Simulation summary

We ran r²SCAN+rVV10 on the reaction Si-CH3 + H2S → Si-SH + CH4 of one molecule with one Si-CH3 bond in hydrogenated amorphous SiCN with 39 atomic percent hydrogen (simulated as Si36N22C28H54) (before reaction, with the molecule adjacent to one 1.87 Å bond selected for low transition-state energy, the Si under attack bound to 1 N and 3 C, the leaving C to 3 H and 1 Si at 111°, 111° and 112° from the bond) (remark: the glass is a bond-switching model) and found that its separation between the Si under attack and the departing C is 1.87 Å, its Si–S_mol distance at the attacked Si is 4.40 Å, its separation of the migrating hydrogen from the molecule-derived sulfur is 1.34 Å and its distance between the leaving-group carbon and the transferring hydrogen is 2.83 Å. When the reaction Mo(NtBu)2(NMe2)2 → Mo(NtBu)(NMe2)2* + NtBu* (Mo(NtBu)2(NMe2)2 = bis(tert-butylimido)bis(dimethylamido)molybdenum) at a full inhibitor layer of trimethoxy(propyl)silane (bound by Si(nPr)(OMe)3 → SiC5H13O2* + CH2O* + ½ H2; 2.0 per nm²), less one molecule per cell, on clean molybdenum (110) surface (in-plane cell area 1.54 nm², pressure of the gas 10 Pa) is calculated with transition-state theory on optB88-vdW//r²SCAN+rVV10 (remark: not checked against measurements; a structure isn't fully relaxed; from a constrained structure, not a true saddle; the inhibitors move aside, over an unknown barrier; the top may be a constrained point on the way into the layer; with estimated vibrations), the log10(k/s⁻¹) from the adsorbed state at 250 °C is -33.1. When hydrogen interstitial in melt-quenched amorphous InGaZnO4 (3 K/ps) (realization no. 7 of the 168-atom cell) is calculated with HISS (remark: a learned potential made the glass; the activation energy is too high, to judge by measurements), the long-range migration enthalpy Em from the ground-state site, q = +1 is 1.17 eV. When the reaction [C7H5O]* + HfCl4 → Cl* + [C7H5O]HfCl3* at a full inhibitor layer of benzaldehyde (bound by benzaldehyde → C7H5O* + ½ H2; 2.5 per nm²) on clean ruthenium (0001) surface (1.57 nm² supercell) is calculated with r²SCAN+rVV10 (remark: an unconfirmed saddle), the Bader charge on the reacting Ru atom in the transition state is 0.10 e, the Bader charge on the reacting O atom in the transition state is -1.24 e, the Bader charge on the reacting Hf atom in the transition state is 2.47 e and the Bader charge on the reacting Cl atom in the transition state is -0.65 e. We ran r²SCAN + Landauer transport on fcc copper(111) / fcc iridium(111) (energetically preferred of 3 small samples, layers given bottom to top with 13 and 12 surface cells, strained no more than 1.7%, upper close-packed rows at 16° to the lower, approx. 50% of atoms randomly exchanged between the two atomic layers at the interface) (remark: this method missed its lab check on sharp joins of pure metals; the mixing is imposed, and needn't be stable) and found that its RA is 0.790 fΩ m², its mean electron reflectance for upward incidence from the lower Cu is 39.8 %, its electron reflection coefficient R (mean), top Ir side incidence is 65.8 % and its ballistic Landauer conductance per unit area is 0.6687 ×10¹⁵ S/m². When Cl on Si's site in diamond cubic Si (space group Fd-3m) (in its lowest form at each charge) is calculated with DD-r²SCAN, the relaxation volume in charge state +2 with the Fermi level at the valence band maximum is 11.2 Å³, the relaxation volume for q = +2, EF at the CBM is 5.8 Å³, the lowest (most negative or least positive) strain derivative of the formation energy among defect orientations, (001) biaxial tension, charge state +2, Fermi level at the valence band maximum is -102 meV/%, the max. slope of formation energy vs. (001) biaxial tensile strain across orientational variants of the defect, q = +2, EF = VBM is -59 meV/%, the lowest slope of formation energy vs. tensile strain among defect orientations, uniaxial stress along [110], charge +2, Fermi level at the valence band maximum is -48 meV/% and the formation energy change per unit tensile strain under [110] uniaxial stress, highest value over orientations, q = +2, EF at the valence band maximum is -9 meV/%. We ran r2SCAN on Ru at the Σ9 (221)[1-10] symmetric tilt grain boundary in fcc Cu (substituting for Cu, 2.61 solute atoms per nm²) (remark: the solute's site lies off the boundary plane) and found that its nearest-neighbor Ru-Cu distance (shortest) is 2.53 Å, its Bader-analysis charge state of the ruthenium solute (negative = electrons gained) is -0.23 e and its normal expansion relative to the clean grain boundary is 0.05 Å. When an N vacancy near the interface of SiO2 on Si3N4 (3.6 Å into the amorphous Si3N4 from interface 2, at a site bonded to 3 Si) is calculated with HSE06 (remark: one site in one model), the total spin magnetic moment (q = -2) is 1 Bohr magnetons, the d_min(Si–Si) across the vacancy, q = -2 is 3.18 Å and the peak single-atom spin from Hirshfeld population analysis, on Si, in the -2 charge state is 0.18 Bohr magnetons. When the reaction O-H* + Mo(MeCp)(CO)2(NO) → O-Mo(CO)2(NO)* + MeCpH (Mo(MeCp)(CO)2(NO) = dicarbonyl(methylcyclopentadienyl)(nitrosyl)molybdenum) at a full inhibitor layer of (dimethylamino)trimethylsilane (bound by SiMe3(NMe2) + H* → SiC3H9* + C2H7N; 2.7 per nm²), less one molecule per cell, on amorphous Al2O3 surface bearing 7.2 OH groups per nm² (in-plane cell area 1.11 nm², pressure of the gas 10 Pa) is calculated with transition-state theory on rev-vdW-DF2//r²SCAN+rVV10 (remark: not checked against measurements; an unconfirmed saddle; one patch of a glass that a learned potential made; the slab has a lower form; with estimated vibrations), the log10(k/s⁻¹) from the adsorbed state at 250 °C is -1.8. We ran HSE06 on a Ni substitutional on Hf in monoclinic hafnium(IV) oxide (space group P2_1/c) (charge -1, spin 1/2, about C1 symmetry, nucleus: O with 3 Hf at 2.13 to 2.30 Å and 1 Ni at 2.22 Å, 2.22 Å from the atom with the most spin) (remark: the ground state is unsure) and found that its p-orbital spin population in the atom's PAW sphere is -0.010 electrons. We ran HSE06-D3(BJ)//r²SCAN+rVV10 with a CCSD(T) cluster correction on the reaction H2O → OH* + H* (dissociative adsorption) on clean α-quartz SiO2(0001) terminated with Si–O–Si bridges (1.44 nm² supercell) (remark: not checked against measurements) and found that its energy of adsorption of the unreacted species (exothermic taken as negative) is -0.18 eV. When the P-vacancy pair (P_Si–V_N) in β-trisilicon tetranitride (+2 charge state, on the nitrogen site with 3 silicon neighbors between 1.73 and 1.74 Å) is calculated with r2SCAN (remark: the vacancy's electrons may be shared out unevenly), the Si Bader charge averaged over 2 atoms located 3.2 Å from the center of the defect is 3.07 e, the Bader charge of one N atom 3.4 Å from the defect center is -2.31 e, the Bader charge of one Si atom 3.5 Å from the defect center is 3.09 e, the Bader charge of one N atom 3.5 Å from the defect center is -2.29 e, the Bader charge of one N atom 3.6 Å from the defect center is -2.31 e and the Bader charge of one Si atom 3.7 Å from the defect center is 3.08 e. We ran DD-r²SCAN on a F substitutional on O in cubic diindium trioxide (ground-state structure at each charge state q) (remark: not checked against measurements) and found that its relaxation volume in charge state +1 with the Fermi level at the valence band maximum is 1.9 Å³, its relaxation volume for q = +1, EF at the CBM is 7.6 Å³, its lowest (most negative or least positive) strain derivative of the formation energy among defect orientations, (001) biaxial tension, charge state +1, Fermi level at the valence band maximum is -27 meV/%, its max. slope of formation energy vs. (001) biaxial tensile strain across orientational variants of the defect, q = +1, EF = VBM is -16 meV/%, its lowest slope of formation energy vs. tensile strain among defect orientations, uniaxial stress along [110], charge +1, Fermi level at the valence band maximum is -18 meV/% and its formation energy change per unit tensile strain under [110] uniaxial stress, highest value over orientations, q = +1, EF at the valence band maximum is 2 meV/%. When an O atom (bonded to 3 In and 1 Zn at 1.99 to 2.40 Å) in amorphous InGaZnO_x (In/Ga/Zn molar ratio 4/1/1) (melt-quench model no. 3, without defects) is calculated with r2SCAN (remark: such values missed their lab check; a learned potential made the glass), the ¹⁷O NMR quadrupolar coupling parameter C_Q is -2.59 MHz and the η (EFG) is 0.75. When Hf0.5Zr0.5O2 (polar orthorhombic Pca2₁) doped with Sc on 6.25% of the cation sublattice and charge-balanced by vacancies on 1.56% of O sites (Hf15Zr15Sc2O63 SQS supercell, one configuration, matched to the polar phase's (001) plane at +3% biaxial strain, own lowest-energy orientation) is calculated with r²SCAN+rVV10 (remark: not checked against measurements), the total energy difference with respect to the Pca2_1 ferroelectric film is -25.0 meV per formula unit. We ran harmonic transition-state theory on optB88-vdW//rev-vdW-DF2 on the formation of Al(N(CH3)2)* and H* from AlH(N(CH3)2)* on the (110) face of tungsten (remark: the same calculation in rev-vdW-DF2 missed its lab check on barriers) and found that its log₁₀ of the forward rate constant kf (s⁻¹) at 200 °C is 12.1, its log₁₀ of the forward rate constant kf (s⁻¹) at 300 °C is 12.3, its log₁₀ of the forward rate constant kf (s⁻¹) at 400 °C is 12.5 and its common logarithm of the rate constant of the back reaction in s⁻¹ per site, at 300 °C and unit coverages is 10.4. We ran DD-RSH-CAM on a Sc substitutional on Sn in cassiterite (tin(IV) oxide) (remark: less sure for a partly filled d or f shell; a lower state may be missing; the host's gap may be too wide; this method missed its lab check) and found that its (0/1-) defect level above the top of the valence band is 1.81 eV and its (0/1-) defect level below the bottom of the conduction band is 2.33 eV. When the reaction Ta(NH3)Cl3* → Ta(HCl)(NH2)Cl2* on N-terminated ε-TaN(10-11) is calculated with RPBE//rev-vdW-DF2, the intrinsic activation energy of the surface step, from the adsorbed reactant is 2.23 eV. When Rh cluster with 2 atoms on Ti(0001) (most stable configuration found, no reaction with the surface) is calculated with RPBE (remark: the same calculation in r2SCAN+rVV10 missed its lab check; the slab's magnetism may be an artefact), the energy gain per atom on clustering of isolated adatoms (positive if clustering is favorable) is -0.02 eV, the single-atom removal energy, referenced to an isolated adatom on the surface is -0.04 eV, the E/atom above the bulk metal is -1.15 eV and the Eb = (E_slab + n E_atom − E_cluster/slab)/n is 6.14 eV. We ran LDA on t-phase ZrO2 (P42/nmc) with 3.12% Be (cation-site basis) and 1.56% compensating O vacancies (O-site basis) (Zr31BeO63 SQS supercell, one configuration, matched to the polar phase's (111) plane at 0% biaxial strain, own lowest-energy orientation) (remark: not checked against measurements) and found that its shortest lattice parameter of the pseudocubic cell is 5.029 Å, its intermediate axis length of the pseudocubic unit cell is 5.038 Å and its longest cell edge in the pseudocubic setting is 5.116 Å. When Ta on Zn's site in wurtzite ZnO (space group P63mc) (charge +3, no free-carrier scattering, 1e20 defects/cm³, averaged over directions) is calculated with PBEsol (partly with r²SCAN force constants) + T-matrix and Boltzmann transport (remark: the same calculation in r2SCAN missed its lab check on dopants that give free carriers), the lattice thermal conductivity κL at 300 K in the mass-only approximation for defect scattering is 30.7 W/mK.